Computed values

MS-PBEl predicts that Ba$_{2}$Sc$_{2}$AsP (space group Imma) (remark: doubtful: it includes the strain energy of another functional's geometry) has an E$_{mix}$ (ref. BaScAs and BaScP, both P4/nmm) of 2.038 meV atom⁻¹.
MS-PBEl gives Ba$_{4}$Sc$_{4}$AsP$_{3}$ (space group I4mm) (remark: doubtful: it includes the strain energy of another functional's geometry) an E$_{mix}$ (ref. BaScAs and BaScP, both P4/nmm) of 1.283 meV atom⁻¹.
MS-PBEl predicts that Ba$_{4}$Sc$_{4}$As$_{3}$P (space group I4mm) (remark: doubtful: it includes the strain energy of another functional's geometry) has an E$_{mix}$ (ref. BaScAs and BaScP, both P4/nmm) of 1.043 meV atom⁻¹.